{"formula": "gas-phase dissociation Mg(NH2)(NHtBu) → Mg(NH2) + NHtBu", "xc": "ωB97M-V//ωB97X-D3(BJ)", "remark": "not checked against measurements", "bond dissociation energy at 0 K [eV]": 3.40}
{"formula": "sulfur interfacial diffusion at the coincidence-lattice interface of Cu(111) against Ta-terminated WC-type TaN(0001)", "case": "4:3 coincidence cell, rotation angle 30°, TaN strained by -0.6% and -0.6%", "xc": "PBEsol", "remark": "the same calculation in r2SCAN missed its lab check; an idealized interface", "ΔE_sub of S relative to the most stable S state there [eV]": 0.00, "energy of substitutional S paired with an Cu-site vacancy, relative to the lowest-energy S state there [eV]": 0.10}
{"formula": "bare silicon (001) wafer surface, 2×1 reconstructed", "case": "neutral Te atom on Si's site, 2.36 nm² surface cell", "xc": "r2SCAN+rVV10", "remark": "includes a rearrangement of the surface", "avg. Te-host bond length (top atomic layer) [Å]": 2.66, "mean tellurium–host bond length in the third atomic layer under a dimer row [Å]": 2.60, "mean Te–host bond length in the fourth atomic layer (under a dimer row) [Å]": 2.80}
{"formula": "transition structure for formation of TaClF₄ and SiF(CH₃)₃ via gas-phase ligand exchange of TaF₅ with SiCl(CH₃)₃", "case": "singlet PES", "xc": "ωB97X-D3(BJ)", "r_Ta–F (breaking bond) [Å]": 2.03, "breaking-bond Ta-F MBO": 0.54, "r_Si–Cl (breaking bond) [Å]": 2.59, "breaking-bond Si-Cl MBO": 0.41, "length of the developing tantalum–chlorine bond [Å]": 2.45, "Mayer bond order of the developing tantalum–chlorine bond": 0.68}
{"formula": "θ-Al₂O₃", "sg": "C2/m", "case": "pair made of a Hf substitutional on Al and a Mg substitutional on Al, charge -1, spin 1/2, on the Al site with 6 O at a mean 1.93 Å and the Al site with 6 O at a mean 1.93 Å, about C1 symmetry, nucleus: Al with 4 O at 1.75 to 1.79 Å, 3.0 Å from the atom with the most spin", "xc": "DD-PBE0 on HSE06 geometries", "remark": "the isotropic part lacks core polarization", "isotropic hyperfine parameter a for ²⁷Al [MHz]": 12.9, "²⁷Al dipolar hyperfine coupling b (A∥ = a_iso + 2b) [MHz]": 6.00}
{"formula": "Ge (Fd-3m) doped with 0.781 at.% substitutional Mg (3.4×10²⁰ cm⁻³)", "case": "neutral dopants in a periodic supercell, undoped r2SCAN lattice parameters, without SOC, CBM taken at L", "xc": "TASK on r2SCAN geometries", "remark": "the same calculation in HSE06 missed its lab check", "shift of the absorption edge to higher energy in the dopant-free host with the same number of holes in jellium [eV]": 0.668, "hole optical effective mass (undoped host, same hole concentration, jellium background) [m₀]": 0.268, "bare plasma frequency ωp of the pristine host at equal hole density in a uniform neutralising background [eV]": 1.87}
{"formula": "O vacancy with added S near the amorphous HfO₂/amorphous InGaZn₄O₇ interface", "case": "0.6 Å deep in a-InGaZn₄O₇, measured from interface 1", "xc": "HISS", "remark": "one site in one model; a nearby site is lower; a lower state of another sort isn't counted; includes a wider rearrangement of the stack; a lower structure may be missing; the passivant doesn't stay bonded at the defect; an unsure charge correction; not checked against measurements", "detachment energy of sulfur as a free atom when the Fermi level lies at the valence band edge of amorphous InGaZn₄O₇ [eV]": 12.47, "binding energy with respect to atomic S (positive = exothermic binding) at EF = EV + Eg/2 of amorphous InGaZn₄O₇ [eV]": 5.68}
{"formula": "amorphous In-Zn-O with In:Zn = 2:1", "case": "O atom (bonded to 3 In and 1 Zn; 2.87 Å from the defect) (the higher in shift of 2 such) at interstitial H (charge -1; as H on metal; nearest metals In at 1.8 Å, In at 2.0 Å, Zn at 2.9 Å, Zn at 3.1 Å and In at 3.4 Å)", "xc": "r²SCAN", "remark": "not checked against measurements; a learned potential made the glass; usually not the lowest form at this charge; without the cell's charged background, about 0.2 eV higher per unit of positive charge; with the core hole its sign may differ", "initial-state O 1s binding energy relative to the average for oxygen in the defect-free film [eV]": 0.24, "initial-state oxygen 1s core-electron binding energy minus that of the same atom without the defect [eV]": 0.14}
{"formula": "tetragonal BaTiO₃", "case": "interstitial Pd atom", "xc": "DD-RSH-CAM", "remark": "the perfect host is probably unstable at 0 K; a lower state may be missing; a further charge may be stable; this method missed its lab check", "highest thermodynamically stable charge state [e]": 4, "lowest stable net charge [e]": 0.00}
{"formula": "bare (101) surface of anatase TiO₂", "case": "Cl atom (in ClF2; bonded to 2 F, and to O of the surface) of reacted ClF3 (split into ClF2 (on O) and F (on Ti)), coverage 0.86 × 10¹⁴ cm⁻²", "xc": "PBEsol ΔSCF on r2SCAN+rVV10 geometries", "remark": "not checked against measurements; other products may be lower; less sure, as electrons probably drifted into a level that the hole pulls down", "XPS chemical shift of Cl 2p3/2 vs. Cl bonded to 3 F in ClF₃(g) [eV]": -3.23}
{"formula": "4H-SiC(0001) slab whose top-layer Si atoms are each capped with a single H", "case": "etch step (*C)3Si• + CHF3(g) → (*C)3SiF + CHF2(g) (the dangling bond taking F from CHF3), 0.98 nm² surface cell", "xc": "r2SCAN+rVV10", "remark": "on the hexagonally stacked one of this polytype's two terraces", "Si-F distance at the transition state (a bond that the reaction forms) [Å]": 2.10, "scissile F–C bond length in the transition structure [Å]": 1.66, "lower-bound value of the transition structure's imaginary frequency [1/cm]": 699}
{"formula": "ZnInGaO4", "sg": "R3m", "case": "Mn on Zn's site, ordered model, charge +3, 2 unpaired electrons, no free-carrier scattering, 1e20 defects/cm³", "xc": "HSE06 (partly with r2SCAN force constants) + T-matrix and Boltzmann transport", "remark": "the same calculation in r2SCAN missed its lab check on dopants that give free carriers; the defect's scattering is probably a little low; leaves out scattering by the defect's spin or reorientation; the real, disordered material conducts heat much less well", "⟨τph-def⁻¹⟩ at 0.5 THz (IFC perturbation only) [ns⁻¹]": 0.17, "⟨τph-def⁻¹⟩ at 1 THz (IFC perturbation only) [ns⁻¹]": 4.6, "⟨τph-def⁻¹⟩ at 1.5 THz (IFC perturbation only) [ns⁻¹]": 55, "⟨τph-def⁻¹⟩ at 2 THz (IFC perturbation only) [ns⁻¹]": 170, "⟨τph-def⁻¹⟩ at 3 THz (IFC perturbation only) [ns⁻¹]": 89, "⟨τph-def⁻¹⟩ at 4 THz (IFC perturbation only) [ns⁻¹]": 130}